Formula & Symmetry & Functional & Plasma frequency [eV] & Rms Fermi velocity [×10⁵ m/s] & Resistivity times mean free path [×10⁻¹⁶ Ω m²] & Lowest plasma frequency [eV] & Highest plasma frequency [eV] & Resistivity times mean free path along best axis [×10⁻¹⁶ Ω m²] \\
\hline
Ni$_5$Pt$_2$GaSi$_2$ & P4/mbm, no. 127 & DFT-r2SCAN & 2.25 & 2.33 & 25.8 & 1.86 & 2.86 & 15.9 \\